An ordered monolayer of the alcohol C8H18O (R-OH → RO* + ½ H2, R = octyl) on adsorbate-free Ta(110) surface (4.35 molecules per square nanometre, with 1 in the computational cell) was studied in optB88-vdW on rev-vdW-DF2 geometries (remark: not checked against measurements), where its per-molecule reaction energy ΔEr (from the uncoated surface and gaseous reactant, ΔEr < 0 favorable) equals -3.08 eV.
Within r²SCAN+rVV10 on rev-vdW-DF2 geometries, an ordered monolayer of the carboxylic acid C12H24O2 (R-COOH → RCOO* + ½ H2, R = undecyl) on bare Ir(111) (3.93 molecules per nm², 1 per cell) (remark: not checked against measurements; a thicker slab probably binds a little more strongly) is found to have a per-molecule reaction energy ΔEr (from the uncoated surface and gaseous reactant, ΔEr < 0 favorable) of -1.79 eV.
Within rev-vdW-DF2, an ordered monolayer of the phosphonic acid C8H19O3P (R-PO(OH)2 → RPO3* + H2, R = octyl) on adsorbate-free Rh(111) surface (3.22 molecules per square nanometre, with 1 in the computational cell) (remark: not checked against measurements) is found to have a per-molecule reaction energy ΔEr (from the uncoated surface and gaseous reactant, ΔEr < 0 favorable) of -1.37 eV, a SAM formation energy per area vs the unfunctionalized surface and gas-phase precursor (favorable when negative) of -4.4 eV/nm² and a substrate workfunction (WF) before SAM deposition of 5.46 eV.
An ordered monolayer of the amine C10H6F17N (R-NH2 → RNH2*, R = 1H,1H,2H,2H-perfluorodecyl) on clean (001) surface of monoclinic ZrO₂ (1.86 molecules per square nanometre, with 1 in the computational cell) was studied in optB88-vdW on rev-vdW-DF2 geometries (remark: not checked against measurements; the surface may rebuild to a lower form), where its per-molecule reaction energy ΔEr (from the uncoated surface and gaseous reactant, ΔEr < 0 favorable) equals -2.51 eV.